PBEsol + Landauer transport gives the non-symmetric 66° grain boundary on (3 $\bar{2}$ 5)_1/($\bar{4}$ $\bar{1}$ 5)_2 in NiSi of the MnP type (remark: the same calculation in r2SCAN missed its lab check on pure metals' clean boundaries; a lower structure may exist; may depend on the cell's size; may not be converged) a resistance–area product (RA) of 1.81 fΩ m², a mean electron reflectivity seen from the (3 $\bar{2}$ 5) grain of 51.9 %, a mean electron reflectivity seen from the ($\bar{4}$ $\bar{1}$ 5) grain of 53.4 % and a Landauer conductance per unit area of 0.2913 ×10¹⁵ S/m².
LAK + Landauer transport gives fcc Ir(111) capped by fcc Al(111) (listed from the bottom up, strained by up to 1.9%, close-packed rows parallel) (remark: the same calculation in r2SCAN missed its lab check; an idealized interface) a resistance–area product (RA) of 0.946 fΩ m², an average probability that an electron coming from the lower Ir is reflected of 64.7 %, an average electron reflection coefficient, incident from the top Al of 55.4 % and a Landauer conductance per unit area of 0.6351 ×10¹⁵ S/m².